Simulation summary

Task: estimate the lattice Monte Carlo result for zinc-blende ZnS (F-43m) (kelvin: 1200).
Answer: equilibrium solubility of the Mg compound in the host phase 28.1 %, proportion of host dissolved in the neighbouring rock salt (RS) phase 0.1 % and free-energy cost of dissolving the first formula unit in the host, not counting the entropy of mixing 181 meV

Task: estimate the r²SCAN+rVV10 result for POCl2F (P21/c).
Answer: atomic volume 20.8 Å³/atom

Measurements on EuO (Fm-3m) find a saturation moment per atom of 3.4 μB (ground state).
Q: What does r²SCAN give for cubic EuO (Fm-3m)?
A: The total magnetic moment per atom is 3.49 Bohr magnetons per atom.

Task: estimate the PBEsol result for beta-Sn (mu star: 0.09).
Answer: superconducting temperature by Allen and Dynes's formula with spin-orbit coupling 4.5 K and logarithmically averaged phonon energy ħω_log including SOC 7.8 meV